First-principles data

Ti3SiO8 (space group P2/m, #10), (001) in-plane biaxial strain of -3.6% by DFT (PBEsol) → elastic strain energy 28.50 meV/atom, average in-plane stress (tensile positive) -13.03 GPa
cubic perovskite BaTiO3, (001) in-plane biaxial strain of -4.5% by rigid-ion Morse (force field) → elastic strain energy 39.75 meV/atom, average in-plane stress (tensile positive) -11.92 GPa
CaGa4O7 (space group C2/c, #15), (001) in-plane biaxial strain of -2% by GFN1-xTB (tight binding) → elastic strain energy 5.132 meV/atom, average in-plane stress (tensile positive) -3.175 GPa
ordered Ta0.5Nb0.5N (space group Imm2, #44), (001) in-plane biaxial strain of +3% by PET-MAD-S 1.6 (machine-learned potential) → elastic strain energy 41.70 meV/atom, average in-plane stress (tensile positive) 20.16 GPa
ZnSiN2 (space group P3m1), +2% uniaxial strain along [0001], other dimensions held by DFT (PBEsol) → elastic strain energy 4.849 meV/atom, uniaxial stress (tension positive) 7.487 GPa
ordered Sn0.75Ge0.25O2 (space group C2/m, #12), (001) in-plane biaxial strain of +3% by PET-OMat-S (machine-learned potential) → elastic strain energy 16.56 meV/atom, average in-plane stress (tensile positive) 7.351 GPa
SnPtS4 (space group P2/m, #10), (100) in-plane biaxial strain of -1% by PBE+D3(BJ) → elastic strain energy 2.220 meV/atom, average in-plane stress (tensile positive) -1.779 GPa
beta-GaSe, (0001) in-plane biaxial strain of +1.6% by vdW-DF-cx → elastic strain energy 4.385 meV/atom, average in-plane stress (tensile positive) 1.593 GPa
HfZr2NbO8 (space group Pmm2, #25), -0.8% [001] uniaxial strain by MACE-MPA-0 (machine-learned potential) → elastic strain energy 0.683 meV/atom, uniaxial stress (tension positive) -2.435 GPa
wurtzite AlSb, (10-10) in-plane biaxial strain of +2% by DFT (PBE) → elastic strain energy 7.493 meV/atom, average in-plane stress (tensile positive) 1.962 GPa
ZrTa3Nb4N8 (space group P3m1, #156), (0001) in-plane biaxial strain of +1.5% by PET-OMAD-S (machine-learned potential) → elastic strain energy 7.856 meV/atom, average in-plane stress (tensile positive) 7.776 GPa
ilmenite NaSbO3, (0001) in-plane biaxial strain of +0.5% by DFT-LDA → elastic strain energy 0.572 meV/atom, average in-plane stress (tensile positive) 1.450 GPa